First-principles data

Ru(PF2)2(PF3)2* → Ru(PF2)2(PF3)* + PF3* on Ru(0001) was studied in optB88-vdW//rev-vdW-DF2 (remark: this method puts whole depositions too far uphill; a ligand is bound by another atom than usual), where its energy change of the surface reaction, each species adsorbed on its own equals -0.28 eV.
Within ωB97M-V//r2SCAN+rVV10, the reaction O-H* + Hf(NEtMe)4 → O-Hf(NEtMe)3* + HNEtMe (Hf(NEtMe)4 = tetrakis(ethylmethylamido)hafnium) at a full inhibitor layer of bis(dimethylamino)dimethylsilane (bound by SiMe2(NMe2)2 + H* → SiC4H12N* + C2H7N; 1.7 per nm²) on a-HfO2 with a surface OH coverage of 6.7 per nm² (1.19 nm² cell) (remark: not checked against measurements; a surface atom is drawn up, over an unknown barrier; one patch of a glass that a learned potential made) is found to have a reaction energy to the adsorbed products, relative to the separated reactants of -0.55 eV and an energy of the separated products relative to the separated reactants of 0.13 eV.
Within HSE06-D3(BJ)//r2SCAN+rVV10, the reaction PhSH → SPh* + H* (by S-H scission; PhSH = benzenethiol) on a-Al2O3 with a surface OH coverage of 7.2 per nm² (1.11 nm² cell) (remark: not checked against measurements; one patch of a glass that a learned potential made; the slab has a lower form) is found to have a reaction energy to the adsorbed products, relative to the separated reactants of -1.06 eV.
the reaction SiCH2CHCH2* → CH2CHCH2* + Si* on Ni/Si-terminated NiSi(111) was studied in RPBE//rev-vdW-DF2 (remark: not checked against measurements; a pose that displaces a surface atom is lower), where its energy change of the surface reaction, each species adsorbed on its own equals -0.83 eV.
the reaction Al(C2H5)(acac)* → Al(acac)* + C2H5* on Al/Co-terminated CoAl(110) (acac: acetylacetonate) was studied in RPBE//rev-vdW-DF2 (remark: this method puts whole depositions too far uphill; the program warned about an electronic state), where its energy change of the surface reaction, each species adsorbed on its own equals -0.58 eV.
The reaction Ru(CO)3(tmm·H)* + H2 → Ru(CO)2(tmm·H)(H2)* + CO on methylated amorphous SiO2 (a model of SiOCH), with 2.8 Si-CH3 and 1.4 OH per nm², carrying the product of O-H* + Ru(tmm)(CO)3 → O-Ru(CO)3(tmm·H)* (1.45 nm² cell) was studied in optB88-vdW//r2SCAN+rVV10 (remark: not checked against measurements; one patch of a glass that a learned potential made; the precursor's own reaction is doubtful; the slab may have a lower form), where its reaction energy to the adsorbed products, relative to the separated reactants equals 0.98 eV, its energy of the separated products relative to the separated reactants equals 1.20 eV and its energy cost of desorbing the volatile by-product equals 0.22 eV.
The reaction O-H* + O-SiH3* → (O)2SiH2* + H2 (later ligand exchange; following O-H* + SiH3(NiPr2) → O-SiH3* + HNiPr2; the grafted Si is bonded to one O of the surface) on OH-terminated amorphous InGaZnO4 (6.9 OH/nm²) (1.16 nm² cell) was studied in rev-vdW-DF2//r2SCAN+rVV10 (remark: not checked against measurements; may be largely strain; one patch of a glass that a learned potential made), where its reaction energy with products at infinite separation equals -0.65 eV, its E_rxn, adsorbed final state, no desorption equals -0.72 eV and its energy needed to release the adsorbed product into the gas phase equals 0.07 eV.
MoO2F2* dissociation to MoO2F* + F* at the (110) surface of molybdenum was studied in RPBE//rev-vdW-DF2 (remark: this method puts whole depositions too far uphill), where its energy change of the surface reaction, each species adsorbed on its own equals -0.16 eV.